Computed values

With one-shot HSE06 on r2SCAN+rVV10 orbitals and geometries, we obtain for a free-standing HfO$_{2}$ slab (parent phase: monoclinic P21/c, orientation: ($\bar{1}$11), cation layers: 6) (bare, doped with 2 Nd for Hf and 1 O vacancy per 44 Å² cell, dopants in the second cation layer) (remark: the same calculation in r2SCAN+rVV10 missed its lab check; includes a move of the O vacancy to the surface) a segregation energy from the film's middle (negative if favorable) of -0.426 eV per Nd. Calculations on an unsupported (100) nanosheet comprising 6 cationic layers of orthorhombic Pca21-ZrO$_{2}$ (polar axis c, 1×2 cell, bare, doped with 2 Nd for Zr and 1 O vacancy per 51 Å² cell, dopants in the second cation layer) with LDA on r2SCAN+rVV10 geometries (remark: the same calculation in r2SCAN+rVV10 missed its lab check; the doped film is only metastable with the dopants in the middle) yield a segregation energy from the film's middle (negative if favorable) of -0.072 eV per Nd.